surface reaction Rh(CH2CHCH2)2(ads) + O(ads) → Rh(CH2CHCH2)(ads) + CH2CHCH2O(ads) on Rh(111) by optB88-vdW//rev-vdW-DF2 (remark: this method puts whole depositions too far uphill) => reaction energy with each species adsorbed separately 0.54 eV
AlN(0001) with three NH2 and one NH3 per four surface Al atoms, MoOF4 adsorbed, 1.00 nm² cell by transition-state theory on HSE06-D3(BJ)//r2SCAN+rVV10 (remark: not checked against measurements; includes a surface proton's move; the polar slab has an unscreened field) => Arrhenius activation energy of molecular desorption at 250 °C 1.07 eV, log10 k_des (k_des in s⁻¹) for desorption of the intact molecule at 150 °C 5.7, log10 k_des (k_des in s⁻¹) for desorption of the intact molecule at 250 °C 8.2, log10 k_des (k_des in s⁻¹) for desorption of the intact molecule at 350 °C 9.8, log10 k_des (k_des in s⁻¹) for desorption of the intact molecule at 450 °C 11.0